At the r2SCAN meta-GGA level, ScRh2Ir (space group Cmmm) shows a shear modulus μ of 113 GPa, an E of 291 GPa, a Poisson's ratio of 0.29, a density ρ of 12.4 g/cm3, a bulk modulus −V(∂P/∂V) of 228 GPa and an A^U of 0.65.
According to r2SCAN meta-GGA, CuTiZr4 (space group #123) has a main component Vzz of the EFG tensor at Ti of 1.18 ×10²¹ V/m², a Ti quadrupolar asymmetry parameter ηQ of 0.00, a magnitude of the Ti quadrupole coupling constant of 7.04 MHz, a highest pure quadrupole resonance frequency of titanium of 1.51 MHz, a main component Vzz of the EFG tensor at Cu of -3.13 ×10²¹ V/m² and a Cu quadrupolar asymmetry parameter ηQ of 0.00.
According to r2SCAN meta-GGA, CeGe3Ru (space group #223) has a Ru–Ge nearest-neighbor distance of 2.52 Å and a Ce–Ge nearest-neighbor distance of 3.08 Å.
According to r²SCAN+U, F8FeNa5 (space group #65) has an energy above the hull (EAH) of 39 meV per atom and a density ρ of 2.73 g/cm3.